Computed values

According to r2SCAN, Pt$_{4}$CoSc$_{5}$ (P4/mmm) has a Sc 3d PDOS at E$_{F}$ (states/eV/Sc atom) of 0.46, a Co 3d PDOS at E$_{F}$ (states/eV/Co atom) of 0.23 and a Pt 5d PDOS at E$_{F}$ (states/eV/Pt atom) of 0.26.
At the r2SCAN level, PdTlNaF$_{6}$ (P4$_{2}$nm) shows a total magnetic moment per atom of 0.00 μ_B/atom.
At the r2SCAN level, Sc$_{5}$Si$_{2}$Se$_{2}$ (Cmce) shows a mean Sc Bader volume of 12.1 Å^3, a mean Si Bader volume of 27.0 Å^3 and a mean Se Bader volume of 29.7 Å^3.
At the r2SCAN level, SrIn2(P2O7)2 (C2/c) shows a principal EFG component V$_{zz}$ at the Sr site of -3.16 ×10²¹ V/m², an EFG asymmetry (Sr) of 0.95, a magnitude of e²qQ/h at the Sr site of 23.3 MHz, a highest Sr NQR frequency of 3.58 MHz, a principal EFG component V$_{zz}$ at the In site of 3.78 ×10²¹ V/m² and an EFG asymmetry (In) of 0.33.
According to r²SCAN+rVV10, Bi$_{2}$Sn$_{3}$ (Immm) has a L* of 92, a CIELAB a* (+ red, − green) of -1, a b* value of -1 and a chroma C* of 1.
At the r²SCAN+rVV10 level, InTl$_{4}$SbCl$_{12}$ (P4/mmm) shows an energy spacing of the two uppermost valence bands of 0.00 eV.
At the r²SCAN+rVV10 level, AuSCl$_{5}$ (P2$_{1}$/c) shows a number of 5d electrons per gold atom in filled states of 9.1, a centre of gravity of the occupied Au 5d states with respect to the top of the valence band of -3.65 eV, a number of 3p electrons per sulfur atom in filled states of 3.5, a number of 3p electrons per chlorine atom in filled states of 5.2 and a centre of gravity of the occupied Cl 3p states with respect to the top of the valence band of -1.88 eV.
At the HSE06 level, ReCa$_{2}$KN$_{4}$ (Pmn2$_{1}$) shows a calculated VBM–CBM gap of 3.97 eV.